Q: What does r2SCAN give for Ac$_{5}$Ni$_{6}$Rh$_{4}$B$_{10}$C$_{5}$ in I$\bar{4}$m2, tetragonal?
A: The formation energy per atom is -0.5 eV atom⁻¹.

Q: What does r²SCAN+rVV10 give for Cu$_{4}$Al$_{6}$P$_{16}$S in Fd$\bar{3}$m, cubic?
A: The average volume per atom is 19 Å³/atom.

Task: estimate the HSE06 result for Ca$_{2}$As$_{2}$O$_{7}$ in Fd$\bar{3}$m, cubic.
Answer: density 4.86 g/cm3 and formation energy with respect to competing phases 242 meV per atom

Q: What does r2SCAN give for MnFeCo2Al4 in R-3m?
A: The largest atomic magnetic moment is 3.23 μ_B, the spontaneous magnetization is 0.03 T, the Fermi-level spin polarization magnitude is 8 % and the energy by which FM order is favored over the best competing order is -15 meV per magnetic atom.

Q: What does the study of adsorption in HSE06 (starting from r²SCAN's structures) give for the (0001) face of TaRu$_{3}$ intermetallic in P$\bar{6}$m2, hexagonal?
A: The H adsorption energy (HSE06) is -0.96 eV, the CO adsorption energy (HSE06) is -2.11 eV and the atomic hydrogen adsorption energy minus CO adsorption energy with the HSE06 hybrid functional is 1.14 eV.

Q: What does HSE06 give for rhombohedral BaTiO3 in R3m?
A: The calculated electronic band gap is 4.1 eV.
Measurements on BaTiO3 (tetragonal, P4mm) find a band gap of 3.3 eV.

Task: estimate the r²SCAN+rVV10 result for Cu2ZnSiS4 in I-42m.
Answer: formation energy per atom -0.7 eV atom⁻¹

Task: estimate the r2SCAN result for La$_{6}$Ac$_{2}$O$_{10}$NF in Pm, monoclinic.
Answer: modulus of rigidity (G) 37 GPa and Young modulus 99 GPa

Task: estimate the r2SCAN result for the (111) face of Zn$_{2}$PtO$_{4}$ (zinc platinum oxide) in Cm, monoclinic (remark: may be polar).
Answer: specific surface energy 1.6 J m-2

Task: estimate the r2SCAN result for Ta$_{3}$Re$_{2}$Au$_{2}$ intermetallic in I4/mmm, tetragonal.
Answer: density 18.72 g/cm3, formation energy with respect to competing phases 58 meV per atom, cohesive energy of the solid 6.82 eV atom⁻¹ and N(E$_{F}$) 0.29 per eV per atom

Q: What does r²SCANh give for CaUHf$_{22}$O$_{24}$N$_{16}$ in P1, triclinic?
A: The density is 8.87 g/cm3.

Task: estimate the r2SCAN result for the (110) face of YHf$_{2}$VO$_{8}$ (yttrium hafnium vanadium oxide) in I$\bar{4}$2m, tetragonal.
Answer: specific surface energy 1.5 J m-2

Q: What does a search for surface states (r²SCAN) give for Ca$_{3}$PN in Pnma, orthorhombic (remark: may differ on a face or cut of like energy)?
A: The calculated portion of the bandgap spanned by surface states is 0.83 eV, the calculated in-gap extent of occupied surface states above the bulk VBM is 0.00 eV and the calculated band gap narrowing due to unoccupied surface states is 0.83 eV.

Q: What does r2SCAN give for BiCuBr$_{4}$ (bismuth copper bromide) in P$\bar{1}$, triclinic?
A: The calculated electronic band gap is 1.9 eV.

Task: estimate the r²SCAN+rVV10 result for SnCl$_{4}$·3H$_{2}$O in P2$_{1}$/c, monoclinic.
Answer: modulus of rigidity (G) 7 GPa and Young modulus 19 GPa

Q: What does r2SCAN give for NaBaB$_{5}$O$_{9}$ in P2$_{1}$/c, monoclinic?
A: The bulk modulus K is 36 GPa.

Task: estimate the r²SCAN+rVV10 result for Cs$_{2}$Cu$_{2}$TiGeO$_{6}$ in P2/c, monoclinic.
Answer: bulk modulus K 45 GPa

Q: What does HSE06 give for BaPtTeO6 in P312?
A: The net magnetization is 0.0 μB/atom.

Task: estimate the r²SCAN+U+rVV10 result for TiO(NO3)2 in Cmc21.
Answer: density 2.60 g/cm3 and formation energy with respect to competing phases 67 meV per atom

Task: estimate the r2SCAN result for the (001) face of Tl$_{2}$HfO$_{3}$ (thallium hafnium oxide) in Pnma, orthorhombic.
Answer: ionisation energy 5.3 eV

Task: estimate the r2SCAN result for HfNbAl2 in I4/mmm.
Answer: net magnetization 0.0 μB/atom

Q: What does r²SCAN+rVV10 give for Mg$_{22}$SnTe$_{24}$ (magnesium tin telluride) in P1, triclinic?
A: The average volume per atom is 34 Å³/atom.

Task: estimate the r2SCAN result for Zr$_{4}$TiC$_{5}$ (zirconium titanium carbide) in R$\bar{3}$m, rhombohedral.
Answer: formation energy per atom -1.0 eV atom⁻¹

Q: What does r²SCAN+rVV10 give for NbOF$_{3}$ in Cmcm, orthorhombic?
A: The net magnetization is 0.0 μB/atom.

Task: estimate the r2SCAN result for CsNaLiGaAs$_{2}$ in Pbcm, orthorhombic.
Answer: formation energy per atom -0.7 eV atom⁻¹

Task: estimate the r²SCAN+rVV10 result for the (01$\bar{1}$5) face of KNa$_{3}$Li$_{2}$Sb$_{2}$ (potassium sodium lithium antimonide) in R$\bar{3}$m, rhombohedral.
Answer: specific surface energy 0.4 J m-2

Q: What does r²SCAN+rVV10 give for Na$_{2}$ZrSnS$_{4}$ (sodium zirconium tin sulfide) in P2/c, monoclinic?
A: The average volume per atom is 22 Å³/atom.

Task: estimate the r²SCAN+rVV10 result for PbTa2S4 in R32.
Answer: density 7.93 g/cm3, formation energy with respect to competing phases 59 meV per atom, cohesive energy of the solid 5.67 eV atom⁻¹ and N(E$_{F}$) 0.50 per eV per atom

Q: What does r2SCAN give for Rb4InHfZr2SbO12 in P3m1?
A: The net magnetization is 0.0 μB/atom.

Q: What does r2SCAN give for Ba$_{3}$LaPd$_{4}$ intermetallic in P2$_{1}$/m, monoclinic?
A: The modulus of rigidity (G) is 15 GPa and the Young modulus is 39 GPa.

Q: What does r²SCAN+rVV10 give for the (10$\bar{1}$) face of Pb$_{2}$AcIBrF$_{5}$ in C2, monoclinic?
A: The specific surface energy is 0.5 J m-2.

Q: What does r²SCAN+rVV10 give for TlGaSe2 in P-4m2?
A: The net magnetization is 0.0 μB/atom.